Simulation summary

crystal; symmetry; case; method; remark; result
theta-Al₂O₃; C2/m, #12; Cl–vacancy complex (Cl_{O}–V_{O}), minimum-energy geometry along the jump path; DD-r2SCAN; "a rival form or path lies close; not checked against measurements"; "relaxation volume (charge +1, Fermi level at the valence band top) 6.7 Å³; relaxation volume (charge +1, Fermi level at the conduction band bottom) 13.9 Å³"
quartz-type GeO₂; -; Ag interstitial, minimum-energy geometry along the jump path; DFT-HSE06; not checked against measurements; "relaxation volume (charge +1, Fermi level at the valence band top) 16.0 Å³; relaxation volume (charge +1, Fermi level at the conduction band bottom) 25.0 Å³"
diamond cubic Si; Fd-3m; Bi on Si's site next to a vacancy of Si, in its lowest form at each charge; DFT-HSE06; the spin is unsure; "relaxation volume (charge 0) 1.9 Å³; slope of the formation energy with tensile biaxial strain in the (001) plane (charge 0, minimum over orientations) -39 meV/%; slope of the formation energy with tensile biaxial strain in the (001) plane (charge 0, maximum over orientations) -2 meV/%; slope of the formation energy with tensile strain under uniaxial stress along [110] (charge 0, minimum over orientations) -33 meV/%; slope of the formation energy with tensile strain under uniaxial stress along [110] (charge 0, maximum over orientations) 7 meV/%"
GaAs; -; Rh interstitial, minimum-energy configuration at every charge state; DFT-r2SCAN; -; "relaxation volume (charge +1, Fermi level at the valence band top) 10.6 Å³; relaxation volume (charge +1, Fermi level at the conduction band bottom) 28.3 Å³; slope of the formation energy with tensile biaxial strain in the (001) plane (charge +1, Fermi level at the valence band top) -55 meV/%; slope of the formation energy with tensile strain under uniaxial stress along [110] (charge +1, Fermi level at the valence band top) -27 meV/%"
wurtzite ZnO; P63mc; S on O's site next to interstitial Zn, in its lowest form at each charge; DD-r2SCAN; not checked against measurements; "relaxation volume (charge +2, Fermi level at the valence band top) 25.7 Å³; relaxation volume (charge +2, Fermi level at the conduction band bottom) 30.6 Å³; slope of the formation energy with tensile biaxial strain in the (001) plane (charge +2, Fermi level at the valence band top) -277 meV/%; slope of the formation energy with tensile strain under uniaxial stress along [100] (charge +2, Fermi level at the valence band top, minimum over orientations) -80 meV/%; slope of the formation energy with tensile strain under uniaxial stress along [100] (charge +2, Fermi level at the valence band top, maximum over orientations) -67 meV/%"
hafnon (HfSiO₄); -; B–F complex (B_{Si}–F_{O}), minimum-energy configuration at every charge state; DFT-HSE06; not checked against measurements; "relaxation volume (charge +1, Fermi level at the valence band top) -2.0 Å³; relaxation volume (charge +1, Fermi level at the conduction band bottom) 2.0 Å³"
TaC; Fm3̄m, #225; I interstitial, ground-state site, kick-out geometry with I on the C site, I neighbors: 6 Ta and 12 C, matrix C shifted off-lattice; DFT-r2SCAN; rough, from a coarse k-mesh; relaxation volume 33.4 Å³
HfO2; Pca21; La on Hf's site next to Ta on Hf's site, in its lowest form at each charge; DFT-r2SCAN; not checked against measurements; "relaxation volume (charge -3, Fermi level at the valence band top) 18.4 Å³; relaxation volume (charge -3, Fermi level at the conduction band bottom) 13.1 Å³"
monoclinic ZrO₂; -; Al–C complex (Al_{Zr}–C_{O}), minimum-energy configuration at every charge state; DD-r2SCAN; not checked against measurements; "relaxation volume (charge +3, Fermi level at the valence band top) 1.1 Å³; relaxation volume (charge +3, Fermi level at the conduction band bottom) 2.0 Å³; slope of the formation energy with tensile biaxial strain in the (001) plane (charge +3, Fermi level at the valence band top) -59 meV/%; slope of the formation energy with tensile strain under uniaxial stress along [100] (charge +3, Fermi level at the valence band top) 24 meV/%"
Al₂La; Fd3̄m, #227; N–vacancy complex (Nᵢ–V_{La}); DFT-r2SCAN; -; "relaxation volume (192-site supercell) 4.1 Å³; distance from the defect atom to the nearest Al atom 1.88 Å; distance from the N defect atom to the center of the vacant site 2.12 Å; Bader charge of the N defect atom -2.13 e"
rutile SnO2; P42/mnm; N on O's site next to Sb on Sn's site, in its lowest form at each charge; DD-r2SCAN; not checked against measurements; "relaxation volume (charge +1, Fermi level at the valence band top) -0.1 Å³; relaxation volume (charge +1, Fermi level at the conduction band bottom) 8.5 Å³"
hexagonal La₂O₃; P3̄m1, #164; Al–Hf complex (Al_{La}–Hf_{La}), minimum-energy configuration at every charge state; DFT-HSE06; not checked against measurements; "relaxation volume (charge +1, Fermi level at the valence band top) -8.6 Å³; relaxation volume (charge +1, Fermi level at the conduction band bottom) -7.8 Å³; slope of the formation energy with tensile biaxial strain in the (001) plane (charge +1, Fermi level at the valence band top) 376 meV/%; slope of the formation energy with tensile strain under uniaxial stress along [100] (charge +1, Fermi level at the valence band top, minimum over orientations) 57 meV/%; slope of the formation energy with tensile strain under uniaxial stress along [100] (charge +1, Fermi level at the valence band top, maximum over orientations) 68 meV/%"